Computed values

With HSE06 on r²SCAN+rVV10 geometries, we obtain for Ta-substituted 2H-WSe2 (P63/mmc, 4.17% of W replaced, N_Ta = 6.7×10²⁰ cm⁻³) (layered bulk, neutral dopants in a periodic supercell, undoped r2SCAN+rVV10 lattice parameters, without SOC) (remark: not checked against measurements) a host-core-aligned shift of the valence band maximum (VBM) with doping of 0.108 eV, a spectral weight PKm(k) of the valence band edge state of 97 %, a proportion of the VBM wavefunction residing on Ta of 3.4 %, a ΔEC on doping (host-core aligned) of 0.038 eV, a band-unfolding weight of the CBM state of 98 % and a Ta character at the bottom of the conduction band of 0.5 %.
Calculations on Si3Ge (P-4m2) with P on 3.12% of the Ge sites (3.8×10²⁰ cm⁻³) (ordered alloy, periodic array of neutral dopants, at the undoped r2SCAN lattice, no spin-orbit coupling) with LAK on r²SCAN geometries (remark: not checked against measurements) yield a host-core-aligned shift of the valence band maximum (VBM) with doping of -0.027 eV, a spectral weight PKm(k) of the valence band edge state of 98 %, a proportion of the VBM wavefunction residing on P of 0.5 %, a ΔEC on doping (host-core aligned) of -0.069 eV, a band-unfolding weight of the CBM state of 93 % and a P character at the bottom of the conduction band of 5.0 %.
With TASK on r²SCAN geometries, we obtain for 3C-SiC:As (F-43m, [As] = 1.8×10²¹ cm⁻³, 3.7% of C sites) (neutral dopants in a periodic supercell, undoped r2SCAN lattice parameters, without SOC) (remark: not checked against measurements) a host-core-aligned shift of the valence band maximum (VBM) with doping of 0.128 eV, a spectral weight PKm(k) of the valence band edge state of 82 %, a proportion of the VBM wavefunction residing on As of 13 %, a ΔEC on doping (host-core aligned) of -0.186 eV, a band-unfolding weight of the CBM state of 97 % and an As character at the bottom of the conduction band of 3.0 %.
Calculations on the P-4m2 phase of Si3Ge with indium substituted for 2.08% of its silicon atoms (7.5×10²⁰ dopants per cm³) (ordered alloy, periodic array of neutral dopants, site beside 2 Si and 2 Ge, at the undoped r2SCAN lattice, site symmetry mm2, no spin-orbit coupling) with LAK on r²SCAN geometries (remark: not checked against measurements; another form is close in energy, and other methods may prefer it) yield a host-core-aligned shift of the valence band maximum (VBM) with doping of 0.174 eV, a spectral weight PKm(k) of the valence band edge state of 88 %, a proportion of the VBM wavefunction residing on In of 6.1 %, a ΔEC on doping (host-core aligned) of 0.042 eV, a band-unfolding weight of the CBM state of 96 % and an In character at the bottom of the conduction band of 1.1 %.